[DFT (r2SCAN)] YHSe₂, point defect Vac(Se)⁰ (3-fold site) in a sheet, cell size N_atoms = 32: vertical distance between the top and bottom atoms = 6.726 angstrom, average outward displacement of the defect's nearest neighbors = -1.444 angstrom, max. displacement of host atoms = 1.787 angstrom
[DFT (PBEsol)] RuIrCu (P4/nmm, tetragonal), (100) facet, 10.7 Å thick film: DOS within ~0.2 eV of EF = 0.939 states/eV per atom
[rMS-RPBEl] Sc3HfPt12 (P4/mmm), neutral Pt vacancy (site 1 of 5), 32-atom cell: DOS within ~0.4 eV of EF = 0.543 states/eV per atom
[PBEsol+DMFT] Ti₂RhNiSb₂ (R3m, rhombohedral): largest paramagnetic-state d-shell local moment at long times = 0.365 μB, maximum instantaneous local moment of a d shell = 1.661 μB, quasiparticle mass renormalization = 1.214
[optPBE-vdW] Sc6Ru5Ge (Immm) (remark: doubtful: it includes the strain energy of another functional's geometry): ΔEf = -0.65 eV atom⁻¹
[HISS] Zr2PtGe2 (P4/mbm), neutral Pt vacancy, 30-atom cell (remark: doubtful: the average over energy may be far from the value at the Fermi level itself, and can even change the other way): DOS within ~0.4 eV of EF = 0.354 states/eV per atom
[hybrid DFT (HSE06)] Ba₂CuO₂F₂ (I4/mmm, tetragonal), point defect Vac(Cu)⁰, cell size N_atoms = 35: DOS within ~0.4 eV of EF = 0.093 states/eV per atom
[DFT (PBEsol)] Cr₂Se₃ (P-31c, trigonal), point defect Zn(Cr) (site 2 of 3), on 1 of 16 sublattice sites: lattice constant a = 6.234 angstrom, lattice parameter c = 11.49 angstrom, average bond length at the dopant site (6 nearest neighbors) = 2.593 angstrom, change in cell volume per atom = 0.157 %
[EAM (force field)] MoW4Al (C2/m): B0 = 242 GPa
[GAM] FeCu2Co2Pt4 (Cm) (remark: doubtful: it includes the strain energy of another functional's geometry): formation energy referenced to the C2/m phases of Fe₃Co₂Pt₄ and Cu₃Co₂Pt₄ = 5.752 meV/atom
[DFT (LDA)] CaSO (Imm2): volume = 17.0 A^3/atom
[DFT (r2SCAN)] CsMg4SbBi2 (P4/mmm), neutral Bi interstitial, 32-atom cell: max. displacement of host atoms = 0.238 angstrom
[DFT (r2SCAN)] Y₄PtZn₂Al (R-3m, rhombohedral), point defect Cd(Zn), on 1 of 8 sublattice sites: lattice constant a = 5.041 angstrom, lattice parameter c = 24.60 angstrom, average bond length at the dopant site (14 nearest neighbors) = 3.322 angstrom, change in cell volume per atom = 0.886 %
[HISS] CaIrO3-type MgSiO₃, point defect C(O) (site 2 of 2), on 1 of 36 sublattice sites (remark: doubtful): theoretical largest spacing between adjacent energy levels near the Fermi level = 4.320 eV; vs experiment: undoped MgSiO3 (enstatite, Pbca): band gap = 8.8 eV (300 K, normal-incidence specular reflectance)
[DFT (r2SCAN)] Cs₂CaH₄ (I4/mmm, tetragonal), point defect Caᵢ⁰, cell size N_atoms = 35 (remark: doubtful: the moment doesn't fit the electron count, so bands are partly filled on this k-mesh): total magnetic moment per cell = 1.102 μB, maximum atom-resolved spin moment = 0.145 μB
[AM05] Au₂AgAl (P4/mmm, tetragonal), (110) facet, 8.7 Å thick film: work function = 4.43 eV